First-principles data

compound; space group; system; functional; remark; result
zinc-blende ZnS; F-43m; Na migration by the interstitial mechanism, path: the lowest for long-range travel, charge +1; HSE06; not checked against measurements; "migration energy 0.93 eV; migration volume ΔVm = ∂Em/∂P 8.7 Å3; lowest slope of migration energy vs. tensile biaxial strain in the (001) plane among hop orientations -50 meV/%; strain derivative of the migration barrier for biaxial strain in the (001) plane (tensile positive), maximum over orientations -23 meV/%; (∂Em/∂ε)_min over orientations, uniaxial stress along [110], tension positive -66 meV/%; upper limit over orientations of the slope of hopping barrier versus tensile strain, uniaxial loading along [110] 19 meV/%"
glassy Ga2O3; -; "O atom (bonded to 3 Ga; 2.56 Å from the defect) at an O vacancy (charge 0; the missing O was bonded to 4 Ga; nearest metals Ga at 2.0 Å, Ga at 2.1 Å, Ga at 2.3 Å, Ga at 2.3 Å and Ga at 3.1 Å)"; LAK on r2SCAN geometries; "such values missed their lab check; a learned potential made the glass"; ¹⁷O C_Q 5.18 MHz